Computed values

According to rVV10, P_S (site 1 of 4) in W3SnS4Se4 (Pm, No. 6) (1 out of 8) has a substitutional energy of 1.5 eV. At the PET-MAD-S 1.6 (machine-learned potential) level, As_N in RbVN2 (Fd-3m, No. 227) (1 out of 16) (remark: doubtful: the cell's symmetry or starting geometry may have kept it from a lower structure) shows a substitutional energy of 1.9 eV. At the r2SCAN level, P_Cu in 2H-CuAlO2 (P63/mmc, No. 194) (1 out of 8) shows a substitutional energy of 1.2 eV. At the OFR2 level, Ag_Rh (next to 2 Rh and 6 Sn) in Rh3Sn4 (R-3m, No. 166) (1 out of 12) (remark: doubtful: it includes the strain energy of another functional's geometry) shows a substitutional energy of 0.7 eV.